6H-SiC (P63mc), +2.4% biaxial strain in the (11-20) plane / PET-OMAD-S+D3(BJ) (machine-learned potential) / energy relative to the unstrained cell: 18.93 meV/atom / mean in-plane stress, positive in tension: 12.04 GPa
TeZn (No. 216), ε_[111] = +3%, uniaxial / bond-order (force field) / energy relative to the unstrained cell: 5.035 meV/atom / uniaxial stress, positive in tension: 1.931 GPa